DFT results

Sc8Hf2Zr(100) [P-1], film thickness 15.8 Å
functional: HSE
density of states N(E) averaged over approximately EF ± 0.2 eV: 1.040 states/eV per atom

Cr4N [Fdd2]
functional: r²SCAN
density of states N(E) averaged over approximately EF ± 0.2 eV: 0.957 states/eV per atom

Hf2TlC MAX phase(10-10), film thickness 5.7 Å
functional: GGA-PBEsol
density of states N(E) averaged over approximately EF ± 0.2 eV: 0.800 states/eV per atom

LaPt2Zn2 [I4/mmm], (100) surface, 4.0 Å film
functional: GGA-PBEsol
remark: doubtful
density of states N(E) averaged over approximately EF ± 0.2 eV: 0.446 states/eV per atom